Computed values

the gas-phase dissociative electron attachment e⁻ + SbMe2(NHtBu) → SbMe(NHtBu)⁻ + CH3 was studied in B2GP-PLYP-D3(BJ)//ωB97X-D3(BJ) (remark: not checked against measurements), where its thermochemical threshold energy at 0 K equals 1.50 eV.
the uncharged aqueous species [Ru(C2H5O7P2)(OH)(H2O)2] (octahedral, triplet, ligand bound by 1 alcohol O and 2 phosphoryl O, protonated at phosphoryl O ×2; ligand, in any protonation state: 1-hydroxyethane-1,1-diphosphonate) was studied in B3LYP-D4/C-PCM with no outer waters, where its bond length from Ru to the ligand's alcohol O equals 1.920 Å, its shortest bond length from Ru to the ligand's phosphoryl O equals 2.001 Å, its longest bond length from Ru to the ligand's phosphoryl O equals 2.038 Å, its bond length from Ru to hydroxide equals 1.899 Å, its shortest bond length from Ru to water equals 2.091 Å and its longest bond length from Ru to water equals 2.112 Å.
Zn migration by the vacancy mechanism in ZrC [Fm-3m] (on C's site, paired with a vacancy of C) was studied in optB86b-vdW on r²SCAN geometries (remark: the same calculation in r2SCAN missed its lab check), where its activation energy of diffusion at a fixed vacancy concentration equals 3.18 eV.
Within r2SCAN meta-GGA, one excess La atom in amorphous Si-rich silicon nitride (SiN) hydrogenated to 13 at.% H (total cell charge +1, mean over cells of the lowest-energy site) (remark: the glass is a bond-switching model) is found to have a net spin moment of 0.0 μB.
Ca-Hf co-doped h-BN-like AlN (8.33% Ca, 8.33% Hf of cation sites), constrained to be planar (in-plane cell vectors of the wurtzite phase's (0001) plane scaled by 0% biaxial strain, one special quasi-random Al40Ca4Hf4N48 cell) was studied in r2SCAN meta-GGA (remark: not checked against measurements), where its energy relative to the wurtzite film equals 369.7 meV per formula unit.
SiClF* dissociation to SiF* + Cl* on the CoSi2(110) surface exposing both Co and Si was studied in rev-vdW-DF2, where its Si-Cl distance in the transition state (breaking bond) equals 2.63 Å, its magnitude of the transition state's imaginary frequency (rigid slab) equals 102 cm-1, its net Bader charge on the adsorbate in the transition state equals -0.34 e and its zero-point correction to the forward barrier equals -0.03 eV.
Within DD-r²SCAN, a silicon dopant on an aluminum site in alpha-alumina (total magnetic moment 1 μB for q = 0 and 0 μB for q = -1, metastable configuration at q = 0) (remark: it has rearranged away from the named sites; one charge is never the lowest (negative U); such values missed their lab check) is found to have an emission width at 0 K (hole capture at charge -1) of 0.89 eV.
HF* on TaSi2(10-12) (Si-terminated) with 19.6 F per nm² pre-adsorbed (slab area 1.53 × 10⁻¹⁴ cm² per cell) was studied in rev-vdW-DF2 (remark: the surface itself rearranges; the layer rearranges into a lower form than its reference; the layer has a lower arrangement that the search missed; may include a further rebuilding of the surface), where its net Bader charge on the adsorbate equals 0.00 e, its work function change on adsorption equals -0.16 eV and its highest harmonic wavenumber of the adsorbate equals 3118 cm-1.
A substitutional antimony impurity paired with a substitutional phosphorus impurity in Ge (germanium) (total magnetization (μB): 1 for q = +1, 0 for q = 0) was studied in DD-r²SCAN (remark: one charge is never the lowest (negative U); it has rearranged away from the named sites; the pair isn't bound at some charges; one vibration describes it poorly; such values missed their lab check), where its effective phonon energy (charge +1, along the +1/0 configuration coordinate) equals 16 meV and its effective phonon energy (charge 0, along the +1/0 configuration coordinate) equals 18 meV.
Within r2SCAN meta-GGA, Mn at the coincidence interface of Ir(111) with Ti(0001) (one solute atom per 1.02 nm², matched at 16:13 surface cells, rotated by 13.9°, Ti strained by 2.7% and 2.7%) (remark: this method missed its lab check; an idealized interface, with no sites tried inside the Ti; the interface's composition is only metastable; a lower structure may exist; the conductor would break within itself first) is found to have a Rice-Wang change in the work of separation per solute atom (negative if embrittling) (solute on the Ti fracture surface) of 1.43 eV and a change in the work of separation per area (solute on the Ti fracture surface) of 0.22 J/m².
An O atom (bonded to 2 Al at 1.85 to 2.04 Å and 1 Hf at 2.19 Å; 2.3 Å from the defect's centre; 1.2 Å into the amorphous Al2O3 from the interface) at an O vacancy (charge +2; 0.5 Å into the amorphous Al2O3 from the interface) in a stack of a-HfO2/a-Al2O3 stack was studied in HSE06 ΔSCF (remark: atoms' shifts narrowly missed their lab check; one small model of the interface; includes a wider rearrangement of the stack), where its core-level O 1s binding-energy shift (relative to the mean line inside the amorphous Al2O3 without the defect) equals 1.07 eV.
The reaction S(surface) + HCl(g) + 1/2 H2(g) → Cl(surface) + H2S(g) on monolayer MoS2 with 11.5 × 10¹⁴ cm⁻² of its sulfur atoms replaced by chlorine (periodic surface cell, 1.40 nm² in area) was studied in HSE06//r²SCAN+rVV10 (remark: not checked against measurements), where its mean reaction energy (from 8.6 per nm² up to this coverage) equals 0.71 eV.
Within RPBE//r²SCAN+rVV10, the reaction SiH3(g) + Cl* → SiH3Cl(g) (abstraction by a radical) at a surface Sn atom next to Ge on chlorine-covered germanium (001) 2×1 surface (slab model with a 2.56 nm² lateral cell) (remark: r2SCAN+rVV10 missed its lab check on barriers; no saddle was found) is found to have an overall barrier (largest rise from any state to a later one, desorption included) of 0.00 eV.
A Ga atom (bonded to 5 O; 3.35 Å from the defect) at interstitial H (charge +1; as a hydroxyl; nearest metals Zn at 2.5 Å, In at 2.7 Å, Zn at 2.7 Å, In at 2.8 Å and Ga at 3.1 Å) in amorphous phase of In-Ga-Zn-O with 2:3:1 cation stoichiometry was studied in LAK on r²SCAN geometries (remark: such values missed their lab check; a learned potential made the glass; includes a lasting rearrangement of the glass), where its quadrupole coupling C_Q of ⁷¹Ga equals -12.6 MHz.
Within r2SCAN meta-GGA, an O atom (bonded to 1 Ga and 2 Zn; 3.71 Å from the defect) at interstitial H (charge +1; as a hydroxyl; nearest metals Ga at 2.3 Å, Zn at 2.5 Å, Zn at 2.5 Å, Ga at 2.9 Å and Ga at 3.1 Å) in Ga-Zn-O in the amorphous phase (Ga:Zn at. ratio 2:1) (remark: not checked against measurements; a learned potential made the glass; without the cell's charged background, about 0.2 eV higher per unit of positive charge; with the core hole its sign may differ) is found to have an initial-state O 1s binding-energy shift (relative to its element's mean in the defect-free film) of -0.04 eV and an initial-state O 1s binding-energy shift (relative to the same atom without the defect) of 0.08 eV.
Within PBE0-D3(BJ) on r²SCAN+rVV10 geometries, the reaction Sc-O + HF → Sc-F + H-O of one molecule with one Sc-O bond in amorphous Sc2O3 network (one Sc–O bond (2.18 Å, chosen for a low saddle-point energy), Sc under attack 7-fold coordinated by O, leaving O 4-fold by Sc at 98°, 104° and 143° to the bond) (remark: the same calculation in r2SCAN+rVV10 missed its lab check on reaction energies; a learned potential made the glass; other bonds change too; the search is unsure in glasses with a metal; the molecule falls apart with no barrier; the attacked bond doesn't fully break) is found to have a reaction energy (from the free gas and the empty glass, negative if favourable) of -1.12 eV.
An ordered monolayer of the alkyne C10H18 (R-C≡CH → RCC* + ½ H2, R = octyl) on bare Al(111) surface was studied in BEEF-vdW on rev-vdW-DF2 geometries (remark: this kind of calculation missed its lab check), where its packing density with the lowest energy per molecule (out of 3.63, 4.15 and 4.84) equals 3.63 molecules/nm².
Au on Si's site in zinc-blende SiGe [F-43m] (an ordered alloy, charge +1, spin 1, about C1 symmetry, nucleus: Si with 4 Ge at 2.38 to 2.40 Å, 3.99 Å from the atom with the most spin) was studied in r²SCAN on HSE06 geometries (remark: the ground state is unsure; the isotropic part lacks core polarization), where its isotropic ²⁹Si hyperfine coupling a equals -7.17 MHz and its axial ²⁹Si hyperfine coupling b (A∥ = a + 2b) equals -2.20 MHz.
Within HSE06 on r²SCAN geometries, a Zn atom (bonded to 4 O; 2.57 Å from the defect) at interstitial H (charge -1; as a hydroxyl; nearest metals Zn at 2.3 Å, Zn at 2.3 Å, Zn at 2.4 Å, Zn at 2.6 Å and Zn at 2.9 Å) in Ga-Zn-O in the amorphous phase (Ga:Zn at. ratio 1:5) (remark: such values missed their lab check; a learned potential made the glass; it may ionize in a larger cell; metals trap two of the electrons, and in HSE06 such forms are almost never as stable as charge +1; includes a lasting rearrangement of the glass) is found to have a quadrupole coupling C_Q of ⁶⁷Zn of 11.5 MHz.
A vanadium dopant on a silicon site paired with a fluorine dopant on a carbon site in 4H-silicon carbide (lowest formation energy configuration for each q) was studied in DD-r²SCAN (remark: not checked against measurements), where its transition level above valence band (0/-1) equals 2.75 eV, its pressure coefficient of the transition level's height above the valence band (0/-1) equals 4 meV/GPa and its pressure coefficient of the transition level's depth below the conduction band (0/-1) equals -1 meV/GPa.
Within DFT (PBEsol), the band of the bend of CH bonded to two C and Rh (mixed with the bend of CH bonded to two C and Ru; the 6th highest in wavenumber of 6 such; 4 modes per cell) at the reacting site after the step RuCp2 → Ru(C5H5)* + C5H5* on bare Rh(111) (1.0 nm² cell) (remark: such values missed their lab check in r2SCAN+rVV10; the product may have lower forms) is found to have a harmonic wavenumber (intensity-weighted mean) of 761 cm-1.
Within r2SCAN meta-GGA, a Ga atom (with a share of the trapped electrons; neighbours O at 1.89, 1.92 and 2.00 Å; nearest metal Zn at 2.60 Å; 1.37 Å from the defect) at an O vacancy holding one H (charge -1; as H on metal; the missing O was bonded to 2 Ga and 1 Zn; nearest metals Ga at 1.4 Å, Zn at 1.9 Å, Ga at 2.3 Å, Ga at 3.0 Å and Zn at 3.4 Å) in amorphous InGaZnO4 (remark: a learned potential made the glass; it may ionize in a larger cell; metals trap two of the electrons, and in HSE06 such forms are almost never as stable as charge +1) is found to have a gain of s electrons in the atom's sphere (relative to the same atom without the defect) of 0.14.
Within ωB97M-V//ωB97X-D3(BJ), gaseous P(NEtMe)2(OH) (name: bis(ethylmethylamino)(hydroxy)phosphine) (remark: not checked against measurements) is found to have a vertical ionization energy of 7.86 eV and an adiabatic ionization energy of 7.18 eV.
Within LDA on r²SCAN+rVV10 geometries, a shorted capacitor of polar (Pca21) Hf0.5Zr0.5O2 (001) on Ti-ended TiN(111) and under Ta-ended TaN(111) (8 cation planes thick, ordered alloy, rock-salt TiN and rock-salt TaN strained to fit the film, abrupt single-domain model, polarization counted from cubic fluorite) (remark: not checked against measurements; an electrode reconstructed; such voltages were far off in lab checks, mostly with the wrong sign) is found to have a built-in voltage (top electron barrier minus bottom, at zero displacement field) of 0.61 V.